Calculated properties

r2SCAN predicts that Ti5NiPd4 [P4/mmm] has an average volume per atom of 15 A^3/atom.

r2SCAN predicts that Rb3Pm2DyO6 [C2/m] has an average volume per atom of 18 A^3/atom.

r2SCAN gives Ca2LaAg2Sn2 [R-3m] an average volume per atom of 27 A^3/atom.

r²SCAN+rVV10 gives La6SiSe2S3 [C2/m] an average volume per atom of 27 A^3/atom.